First-principles data

We ran r²SCAN on hydrogen at an interstitial site near the junction of orthorhombic-phase Hf0.5Zr0.5O2(100) and amorphous Al2O3 (6.4 Å into orthorhombic Hf0.5Zr0.5O2 from interface 1, bonded to 1 O in charge state +1 and to 1 Hf + 2 Zr in charge state -1) (remark: one site in one model; shallow levels aren't counted) and found that its favoured charge state with the Fermi level at the valence band edge of orthorhombic Hf0.5Zr0.5O2 is 1 e and its most stable charge state for EF at the conduction band minimum of orthorhombic Hf0.5Zr0.5O2 is -1 e.